Calculated properties

Mn2Ni4Zn3 [C2/m]; hybrid DFT (HSE06); computed energy band gap: 0.00 eV
LuTaO4 [C2/m], S substituting for O (next to 1 Lu and 2 Ta), 1 in 24; hybrid DFT (HSE06); energy of substitution: 4.07 eV
PuRu(110) [Pm-3m], 14.1 Å thick film; DFT (r2SCAN) (remark: doubtful); electronic DOS in a window of about ±0.2 eV centered on the Fermi energy: 1.357 states/eV per atom; DOS spin polarization near EF: 56.88 %; largest on-site spin moment: 5.250 μB
Ge8Hf2Pd4TiZr [I4mm]; DFT (PBEsol); electronic DOS in a window of about ±0.4 eV centered on the Fermi energy: 0.537 states/eV per atom; G_VRH: 69.52 GPa; Hill Young's modulus EH: 177.8 GPa; maximum zone-centre vibrational frequency of the computational cell: 244.3 1/cm; mixing enthalpy with respect to P4mm HfTiPd2Ge4 and P4mm HfZrPd2Ge4: 5.687 meV per atom; Poisson's ratio (Hill): 0.279
bismuth niobate (BiNbO4) [C2/c], (010) surface plane, 11.2 Å thick film; MS1; electron affinity χ: 4.51 eV
Ru2Si2Yb [I4/mmm], v_{Yb}^0 defect, relative to the pure elements, supercell of 25 atoms; revTPSS (remark: doubtful: it includes the strain energy of another functional's geometry); formation energy: 4.80 eV
wurtzite copper(I) hydride(11-20), 5.7 Å thick film; DFT (LDA) (remark: doubtful: it includes the strain energy of another functional's geometry); specific surface energy: 0.62 J/m^2
In2O7Ti2 [C2/m]; DFT (PBEsol); total (electronic + ionic) dielectric constant: 13.7
ScPtAu [I4mm]; DFT (PBEsol); bulk modulus B0: 154 GPa
GeIrNi3Si3 [R3]; DFT (r2SCAN); V/N: 12.1 A^3/atom
Ge2Ir [C2/m], v_{Ge}^0 defect (4-fold site), 36-atom simulation cell; hybrid DFT (HSE06); electronic DOS in a window of about ±0.4 eV centered on the Fermi energy: 0.315 states/eV per atom
CsHgInCl6 [P312], (11-20) surface, 6.8 Å film; hybrid DFT (HSE06); computed minimum direct band gap: 4.730 eV
AlNi5 [P-62m], Hg_{Al} defect, site fraction 1/6; r2SCAN+rVV10; electronic DOS in a window of about ±0.4 eV centered on the Fermi energy: 1.064 states/eV per atom; DOS spin polarization near EF: -58.96 %; net μ_spin per cell: 14.22 μB; largest on-site spin moment: 0.598 μB
As6Ca3HfSc2(010) [C2/m], 17.7 Å thick film; HISS; computed energy band gap: 0.00 eV
Cd2Mg2S3Te(11-20) [P3m1], 4.2 Å thick film; hybrid DFT (HSE06); electron affinity χ: 3.02 eV
Na2Tl3Br5 [C2/m], (100) surface, 12.7 Å film; DFT (r2SCAN); computed energy band gap: 3.12 eV
Cu2LaSb2Sr [P-3m1], Ca_{La} defect, site fraction 1/4; TM (remark: doubtful: it includes the strain energy of another functional's geometry); energy of substitution: 0.77 eV
BaF8Sn2V [P-1]; SevenNet-l3i5 (machine-learned potential); lowest zone-center optical phonon frequency (negative if imaginary): 33.68 1/cm
titanium(II) sulfide (TiS) [P-6m2], Re_{Ti} defect, site fraction 1/18; rev-vdW-DF2; electronic DOS in a window of about ±0.4 eV centered on the Fermi energy: 0.416 states/eV per atom
NTiV [P4/nmm]; BLYP; electronic DOS in a window of about ±0.4 eV centered on the Fermi energy: 0.514 states/eV per atom
thallous fluoride (TlF), (010)-oriented film, thickness t ≈ 9 Å; HSEsol; electron affinity χ: 2.49 eV
Ag4Sc4CdIn3Al4 [Immm]; r2SCAN-L (remark: doubtful: it includes the strain energy of another functional's geometry); mixing enthalpy with respect to Pmmm AgScInAl and Pmmm AgScCdAl: 0.529 meV per atom
CaIn3Pd4Sr2 [P-4m2], v_{In}^0 defect (5-fold site), relative to the pure elements, supercell of 30 atoms; DFT (PBEsol) (remark: doubtful: it relaxed to a cell whose proportions differ from the given one's by over 8%); formation energy: 1.28 eV
As3Ca2La4N2 [I4/mmm], La_{Ca}^0 defect, relative to the pure elements, supercell of 33 atoms; hybrid DFT (HSE06) (remark: doubtful: it includes the strain energy of another functional's geometry); formation energy: -0.55 eV
Ni7Al [I4/mmm], (100) surface, 7.0 Å film; r2SCAN+rVV10; electronic DOS in a window of about ±0.2 eV centered on the Fermi energy: 1.027 states/eV per atom; DOS spin polarization near EF: -64.52 %; largest on-site spin moment: 0.808 μB
Cu21Ge2Si [Immm]; DFT (r2SCAN); electronic DOS in a window of about ±0.4 eV centered on the Fermi energy: 0.271 states/eV per atom; mixing enthalpy with respect to Fm-3m Cu7Si and Fm-3m Cu7Ge: -0.649 meV per atom
AsC3Ti4 [P63/mmc], B_{C} defect (site 1 of 2), 16.7% B substitution; hybrid DFT (HSE06); electronic DOS in a window of about ±0.4 eV centered on the Fermi energy: 0.279 states/eV per atom
NiS3Sr [P63/mmc]; DFT (PBEsol); electronic DOS in a window of about ±0.4 eV centered on the Fermi energy: 0.567 states/eV per atom; maximum zone-centre vibrational frequency of the computational cell: 358.3 1/cm
TaPd5 [P2/m]; DFT (PBEsol); V/N: 14.9 A^3/atom
ordered PbS0.5Te0.5 [Pmc21], In_{Pb} defect (6-fold site), site fraction 1/16; hybrid DFT (HSE06); energy of substitution: 0.53 eV
delafossite copper indium oxide, Be_{In} defect, site fraction 1/7; DFT (r2SCAN); net μ_spin per cell: 1 μB; largest on-site spin moment: 0.187 μB
copper germanium sulfide (Cu2GeS3) [Cmc21], (010) surface plane, 9.6 Å thick film; DFT (PBEsol); specific surface energy: 0.38 J/m^2